{"compound": "amorphous In-Ga oxide (In:Ga = 3:1)", "system": "O atom (bonded to 3 In and 1 Ga; 2.75 Å from the defect) at an O vacancy with one H 3.6 Å away (charge -1; as H on metal; the missing O was bonded to 3 In and 1 Ga; the metals nearest to the vacant site are Ga at 1.3 Å, In at 1.7 Å, In at 2.6 Å, In at 2.6 Å and In at 3.7 Å)", "method": "LAK on r2SCAN geometries", "remark": "such values missed their lab check; a learned potential made the glass; metals trap two of the electrons, and in HSE06 such forms are almost never as stable as charge +1", "quadrupole coupling C_Q of ¹⁷O [MHz]": 3.18}
{"compound": "amorphous In-Ga oxide (In:Ga = 1:5)", "system": "O atom (bonded to 2 In and 1 Ga; 3.36 Å from the defect) at an O vacancy holding one H (charge +1; as H on metal; the missing O was bonded to 1 In and 2 Ga; nearest metals Ga at 1.7 Å, Ga at 1.8 Å, In at 2.6 Å, Ga at 3.3 Å and In at 3.7 Å)", "method": "LAK on r2SCAN geometries", "remark": "such values missed their lab check; a learned potential made the glass", "quadrupole coupling C_Q of ¹⁷O [MHz]": 4.97}